We ran DFT (r2SCAN) on ScRuIrSi (F-43m, no. 216) and found that its bulk over shear modulus is 1.96, its longitudinal sound speed is 6.01 km/s, its transverse sound speed is 3.31 km/s, its mean sound speed is 3.69 km/s, its Debye temperature is 454 K and its minimum lattice thermal conductivity is 1.2 W/(m K).
When Sc6Pd7Al16 (Fm-3m, no. 225) is calculated with DFT (r2SCAN) (remark: metallic, and in good metals electrons carry most of the heat), the bulk over shear modulus is 1.79, the longitudinal sound speed is 6.53 km/s, the transverse sound speed is 3.69 km/s, the mean sound speed is 4.11 km/s, the Debye temperature is 481 K and the minimum lattice thermal conductivity is 1.2 W/(m K).
When ZrTaO4 (P2_1/c, no. 14) is calculated with DFT (r2SCAN), the bulk over shear modulus is 2.80, the longitudinal sound speed is 6.69 km/s, the transverse sound speed is 3.29 km/s, the mean sound speed is 3.70 km/s, the Debye temperature is 476 K and the minimum lattice thermal conductivity is 1.4 W/(m K).
When Y5PdAl4 (P4/mmm) is calculated with DFT (r2SCAN) (remark: metallic, and in good metals electrons carry most of the heat), the bulk over shear modulus is 1.99, the longitudinal sound speed is 4.99 km/s, the transverse sound speed is 2.74 km/s, the mean sound speed is 3.05 km/s, the Debye temperature is 320 K and the minimum lattice thermal conductivity is 0.72 W/(m K).
We ran DFT (r2SCAN) on CaPt3Ge (P4mm, no. 99) (remark: metallic, and in good metals electrons carry most of the heat) and found that its bulk over shear modulus is 2.60, its longitudinal sound speed is 4.08 km/s, its transverse sound speed is 2.06 km/s, its mean sound speed is 2.31 km/s, its Debye temperature is 260 K and its minimum lattice thermal conductivity is 0.65 W/(m K).
We ran r2SCAN+rVV10 on Tl3Cu3Ta2S8 (C2, no. 5) and found that its bulk over shear modulus is 2.08, its longitudinal sound speed is 2.62 km/s, its transverse sound speed is 1.42 km/s, its mean sound speed is 1.58 km/s, its Debye temperature is 164 K and its minimum lattice thermal conductivity is 0.37 W/(m K).
When Ba3SrPt2 (C2/m) is calculated with r2SCAN+rVV10 (remark: metallic, and in good metals electrons carry most of the heat), the bulk over shear modulus is 2.35, the longitudinal sound speed is 2.13 km/s, the transverse sound speed is 1.11 km/s, the mean sound speed is 1.24 km/s, the Debye temperature is 106 K and the minimum lattice thermal conductivity is 0.20 W/(m K).
We ran DFT (r2SCAN) on AgAuIn2O4 (P-6m2, no. 187) and found that its bulk over shear modulus is 4.00, its longitudinal sound speed is 4.59 km/s, its transverse sound speed is 1.99 km/s, its mean sound speed is 2.25 km/s, its Debye temperature is 273 K and its minimum lattice thermal conductivity is 0.79 W/(m K).
We ran DFT (r2SCAN) on Ca3Rh2Ge4 (C2/m, no. 12) (remark: metallic, and in good metals electrons carry most of the heat) and found that its bulk over shear modulus is 1.93, its longitudinal sound speed is 4.74 km/s, its transverse sound speed is 2.62 km/s, its mean sound speed is 2.92 km/s, its Debye temperature is 317 K and its minimum lattice thermal conductivity is 0.74 W/(m K).
When Mg2AuGa (P4/mmm, no. 123) is calculated with DFT (r2SCAN) (remark: metallic, and in good metals electrons carry most of the heat), the bulk over shear modulus is 3.06, the longitudinal sound speed is 3.72 km/s, the transverse sound speed is 1.78 km/s, the mean sound speed is 2.00 km/s, the Debye temperature is 227 K and the minimum lattice thermal conductivity is 0.59 W/(m K).
When azurite (Cu3(CO3)2(OH)2) is calculated with DFT (r2SCAN), the bulk over shear modulus is 2.12, the longitudinal sound speed is 4.66 km/s, the transverse sound speed is 2.51 km/s, the mean sound speed is 2.80 km/s, the Debye temperature is 385 K and the minimum lattice thermal conductivity is 1.1 W/(m K).
When Ca(VO)2(PO4)2 (Fdd2, no. 43) is calculated with r2SCAN+U, the bulk over shear modulus is 1.67, the longitudinal sound speed is 7.82 km/s, the transverse sound speed is 4.51 km/s, the mean sound speed is 5.01 km/s, the Debye temperature is 668 K and the minimum lattice thermal conductivity is 1.9 W/(m K).
When ScHfGa4 (Immm, no. 71) is calculated with DFT (r2SCAN) (remark: metallic, and in good metals electrons carry most of the heat), the bulk over shear modulus is 1.92, the longitudinal sound speed is 4.73 km/s, the transverse sound speed is 2.62 km/s, the mean sound speed is 2.92 km/s, the Debye temperature is 337 K and the minimum lattice thermal conductivity is 0.83 W/(m K).
We ran DFT (r2SCAN) on TbBi2O4I (P4/mmm, no. 123) and found that its bulk over shear modulus is 1.76, its longitudinal sound speed is 3.87 km/s, its transverse sound speed is 2.20 km/s, its mean sound speed is 2.44 km/s, its Debye temperature is 275 K and its minimum lattice thermal conductivity is 0.66 W/(m K).
We ran r2SCAN+U on Fe3B7O13F boracite and found that its bulk over shear modulus is 1.85, its longitudinal sound speed is 8.58 km/s, its transverse sound speed is 4.81 km/s, its mean sound speed is 5.35 km/s, its Debye temperature is 757 K and its minimum lattice thermal conductivity is 2.3 W/(m K).
When AlRhO3 (P63/mmc) is calculated with DFT (r2SCAN), the bulk over shear modulus is 2.08, the longitudinal sound speed is 8.16 km/s, the transverse sound speed is 4.41 km/s, the mean sound speed is 4.92 km/s, the Debye temperature is 683 K and the minimum lattice thermal conductivity is 2.1 W/(m K).